First-principles data

Compound, Case, Method, Remark, Result
"bare tetragonal W2N(001), of the β-Mo2N type", "reaction SiMe3(NMe2) → C5H14NSi* + H* (by C-H scission, on the surface's metal atoms; SiMe3(NMe2) = (dimethylamino)trimethylsilane), cell footprint 1.46 nm²", rev-vdW-DF2//r²SCAN+rVV10, not checked against measurements; its electronic state is in doubt; the slab has a lower form, "reaction energy before product desorption, relative to the separated reactants, with the surface annealed -2.41 eV"
"bare NiSi(010) surface, indexed in Pnma with b as the shortest axis", "reaction [C4H9S]* + HfCl4 → Cl* + [C4H9S]HfCl3* at a full inhibitor layer of butanethiol (bound by BuSH → C4H9S* + H*; 4.4 per nm²), cell footprint 1.13 nm²", optB88-vdW//r²SCAN+rVV10, not checked against measurements; other bonds change too; the slab has a lower form, energy of the adsorbed products relative to the separated reactants -0.91 eV; energy of the separated products relative to the separated reactants 1.40 eV
the reaction AlH(CH3)2* → Al(CH3)2* + H* on Al/Sc-terminated Al3Sc(111), -, RPBE//rev-vdW-DF2, this method puts whole depositions too far uphill, "reaction energy relative to isolated adsorbed species, without coadsorbate interactions -0.32 eV"
BH2OH* dissociation into BH2* and OH* on Mo(321), -, optB88-vdW//rev-vdW-DF2, not checked against measurements, "reaction energy relative to isolated adsorbed species, without coadsorbate interactions -0.99 eV"
amorphous Al2O3 with 7.2 OH per nm², "reaction MoF6 → MoF5* + F* at a full inhibitor layer of bis(dimethylamino)dimethylsilane (bound by SiMe2(NMe2)2 + H* → SiC4H12N* + C2H7N; 1.8 per nm²), 1.11 nm² cell", HSE06-D3(BJ)//r²SCAN+rVV10, not checked against measurements; in the adsorbed product the ligand only bridges to the surface; one patch of a glass that a learned potential made; other bonds change too; the slab has a lower form, energy of the adsorbed products relative to the separated reactants -2.34 eV
reaction Ru(dmbd)* + O* → Ru(CH3C(CH2)C(CH2)CH2)* + OH* on Ru(10-15), "dmbd: 2,3-dimethylbutadiene", optB88-vdW//rev-vdW-DF2, this method puts whole depositions too far uphill, "reaction energy relative to isolated adsorbed species, without coadsorbate interactions -0.19 eV"
reaction Ti(C6H6)2* → Ti(cyclo[CCHCHCHCHCH])(C6H6)* + H* on Si-terminated C54-TiSi2(111), -, optB88-vdW//rev-vdW-DF2, this method puts whole depositions too far uphill, "reaction energy relative to isolated adsorbed species, without coadsorbate interactions -0.54 eV"
α-cristobalite SiO2(101) with 4.9 OCH3 per nm², "reaction SiMe3(NMe2) → SiMe3* + NMe2* (opening one of the surface's Si-O bonds; SiMe3(NMe2) = (dimethylamino)trimethylsilane), 1.63 nm² cell", r²SCAN+rVV10, not checked against measurements, "reaction energy before product desorption, relative to the separated reactants, with the surface annealed 1.83 eV"